DFT results

| crystal | space group | functional | area fraction of {0001} facets in the Wulff shape [%] |
|---|---|---|---|
| Sc4In2O9 | P-3c1 | r²SCAN | 8 |
| Sc4InN3 | P63/mmc | r²SCAN | 15.9 |
| NiAs-type ScTe | - | r²SCAN | 0.0 |
| Y4TeS3 | P63/mmc | r²SCAN | 6.4 |
| WC-type MoC | - | r²SCAN | 3.2 |
| Cs3Sb2I9 | P-3m1 | r2SCAN+rVV10 | 30 |
| Sc6IrTe2 | P-62m | r²SCAN | 3.3 |
| KDyS2 | P6_3/mmc | r²SCAN | 20 |